Calculated properties

Within PBE+D3(BJ), demicheleite-(Br) (BiSBr) (Pnma) (+2.25% uniaxial strain along [010]) is found to have a mean electron mass of 0.39 electron masses.
Within revTPSS, orthorhombic Hf2NiCu (Amm2) (+1.6% biaxial strain in the (010) plane) is found to have a theoretical band gap of 0.00 eV.
SnGe3TeSe3 (Pm) was studied in LDA, where its theoretical smallest direct gap equals 0.454 eV.
Within SCAN, orthorhombic TiTaSi4 (F222) is found to have a theoretical band gap of 0.00 eV.
Within GGA-PBE, hexagonal BaCuP (P63/mmc) is found to have an energy of formation of -0.76 eV per atom.
AlP5N6 (P-6m2) was studied in r2SCAN+D3(BJ), where its density of states within about 0.4 eV of the Fermi level equals 0.260 states/eV per atom.
romarchite (SnO) was studied in revPBE+D3(BJ), where its density of states within about 0.2 eV of the Fermi level equals 0.041 states/eV per atom.
Within GGA-PBEsol, rhombohedral CuAlTi2O6 (R3) (remark: doubtful) is found to have a static permittivity of 28.0.